Calculated properties

Q: What does rVV10 give for LaHI$_{2}$ (space group P6$_{3}$/mmc, hexagonal)?
A: The elastic tensor component C$_{13}$ is 11.06 GPa, the elastic tensor component C$_{33}$ is 34.94 GPa, the elastic tensor component C$_{44}$ is 9.22 GPa and the Voigt-Reuss-Hill Poisson ratio ν$_{VRH}$ is 0.252.

Q: What does PBEsol give for Ir$_{3}$CoSb$_{4}$Te$_{4}$ (space group R3, rhombohedral) (+1.2% (0001) biaxial strain)?
A: The strain energy is 4.561 meV atom⁻¹ and the mean biaxial stress (tension positive) is 2.787 GPa.

Task: estimate the r²SCAN result for Ag$_{3}$Cu$_{3}$O$_{2}$ (space group P1, triclinic).
Answer: enthalpy of formation -0.17 eV/atom

Q: What does SevenNet-0 (machine-learned potential) give for CuAu$_{2}$ (space group I4/mcm, tetragonal)?
A: The cell volume per atom is 16.3 Å^3/atom.

Q: What does WC give for ZrHfCO (space group R3m, rhombohedral)?
A: The calculated energy gap is 0.00 eV.

Q: What does r2SCAN+SOC give for Sn$_{3}$Ge$_{2}$ (space group Imm2, orthorhombic) (P = 2 GPa)?
A: The cell volume per atom is 29.0 Å^3/atom.

Q: What does r²SCAN give for MoCs$_{2}$Cl$_{5}$ (space group P4/mmm, tetragonal) (remark: not the ground state; doubtful)?
A: The m$_{e}$* is 0.48 m₀.

Q: What does r²SCAN give for AgMo$_{3}$ (space group P2/m, monoclinic)?
A: The cell volume per atom is 16.0 Å^3/atom.

Q: What does vdW-DF2 give for Ta$_{2}$BaO$_{6}$ (space group C2/m, monoclinic)?
A: The m$_{e}$* is 1.22 m₀.

Task: estimate the PET-OMat-S+D3(BJ) (machine-learned potential) result for Al$_{2}$GaN$_{3}$ (space group I$\bar{4}$m2, tetragonal) (uniaxially strained by -4.5% along [001]).
Answer: strain energy 11.62 meV atom⁻¹ and uniaxial stress σ (positive in tension) -6.899 GPa

Q: What does HSE06 give for Ag2POF5 (space group Imm2)?
A: The calculated energy gap is 3.77 eV.

Q: What does HISS+SOC give for NbW5 (space group P-1)?
A: The cell volume per atom is 16.1 Å^3/atom.

Q: What does r2SCAN+D3(BJ) give for Pt$_{2}$SnHfSe$_{8}$ (space group P2/m, monoclinic) (uniaxially strained by +1.2% along [100])?
A: The maximum first-shell Se–neighbour separation r$_{max}$ is 2.698 Å and the avg. transverse strain ε$_{T}$ is -0.364 %.

Task: estimate the r²SCAN result for Al$_{2}$CO (space group I$\bar{4}$2d, tetragonal) (uniaxially strained by -1% along [100]).
Answer: min. optical phonon freq. at Γ (imag. as negative) 277.9 cm^-1, isotropic average of the lattice thermal conductivity tensor at 300 K 43.68 W m-1 K-1, lattice thermal conductivity perpendicular to the c axis at 300 K 41.50 W m-1 K-1, c-axis lattice thermal conductivity at 300 K 48.03 W m-1 K-1 and isotropic average of the lattice thermal conductivity tensor at 300 K in the absence of isotopic disorder 43.75 W m-1 K-1

Task: estimate the r²SCAN result for Mo6N (space group P-31m).
Answer: ρ$_{calc}$ 9.778 g cm⁻³, mean nearest-neighbor separation 2.086 Å, lattice constant a 4.975 Å, c-axis lattice parameter 4.673 Å and average first-shell bond length around the Mo site 2.086 Å

Q: What does HSE06 give for Al$_{2}$InPdBa (space group I4mm, tetragonal) (remark: without LO-TO splitting)?
A: The highest optical phonon frequency at Γ is 234 cm^-1.

Q: What does PET-MAD-S 1.6 (machine-learned potential) give for Bi$_{3}$Al$_{2}$Ga$_{2}$Sb (space group C2, monoclinic)?
A: The B$_{0}$ is 45 GPa.

Task: estimate the vdW-DF-cx result for AgNa$_{3}$I$_{3}$Br (space group Pm$\bar{3}$m, cubic) (remark: doubtful).
Answer: reciprocal of the direction-averaged inverse hole effective mass 0.464 m₀

Task: estimate the r²SCAN result for WNb$_{2}$B$_{6}$ (space group R$\bar{3}$m, rhombohedral).
Answer: enthalpy of formation -0.52 eV/atom

Task: estimate the LDA result for Zn$_{3}$Hg$_{3}$Se$_{3}$STe$_{2}$ (space group Cm, monoclinic) (remark: doubtful: it includes the strain energy of another functional's geometry).
Answer: enthalpy of formation -0.35 eV/atom

Task: estimate the CHGNet 0.3.0 (machine-learned potential) result for AlIn$_{4}$PAs$_{4}$ (space group Imm2, orthorhombic) (P = 4.5 GPa).
Answer: min. optical phonon freq. at Γ (imag. as negative) -33.53 cm^-1

Q: What does PBEsol+DMFT give for Ru$_{4}$ZrMg (space group F$\bar{4}$3m, cubic) (+1% (001) biaxial strain)?
A: The calculated energy gap is 0.00 eV.

Q: What does PBEsol give for NbZnLaCaO$_{6}$ (space group P1, triclinic) (remark: doubtful)?
A: The m$_{e}$* is 1.50 m₀.

Q: What does PET-OMAD-S (machine-learned potential) give for NbTa$_{3}$CN$_{3}$ (space group Pm, monoclinic)?
A: The Hill-averaged shear modulus G$_{H}$ is 190.1 GPa, the Hill Young's modulus E$_{H}$ is 471.3 GPa, the Voigt-Reuss-Hill Poisson ratio ν$_{VRH}$ is 0.240, the longitudinal wave velocity of the polycrystalline aggregate is 6.470 km s⁻¹, the polycrystalline transverse sound velocity is 3.784 km s⁻¹ and the Debye temperature Θ$_{D}$ from the average sound velocity is 565.4 K.

Task: estimate the optB88-vdW+SOC result for MnTe (space group F$\bar{4}$3m, cubic).
Answer: net spin moment 2.46 μ_B/atom

Q: What does r²SCAN give for SnCsBr$_{3}$ (space group R$\bar{3}$c, rhombohedral)?
A: The cell volume per atom is 39.3 Å^3/atom.

Q: What does vdW-DF3-opt1 give for CaMgBiCl (space group R-3m)?
A: The cell volume per atom is 27.5 Å^3/atom.

Task: estimate the PBEsol result for HfCaNa$_{2}$Te$_{4}$ (space group P2/m, monoclinic) (-2.4% (001) biaxial strain).
Answer: cell volume per atom 28.8 Å^3/atom

Task: estimate the r²SCAN result for BSb (space group P42/mnm).
Answer: min. optical phonon freq. at Γ (imag. as negative) 32.09 cm^-1

Q: What does PBEsol give for WTi2VC4 (space group Pmm2)?
A: The min. optical phonon freq. at Γ (imag. as negative) is -68.89 cm^-1.

Task: estimate the r²SCAN result for KNa3O2 (space group P-4m2).
Answer: enthalpy of formation -1.28 eV/atom

Task: estimate the SevenNet-0 (machine-learned potential) result for Ga$_{4}$InAgTe$_{3}$SSe$_{4}$ (space group Cm, monoclinic).
Answer: B$_{0}$ 29 GPa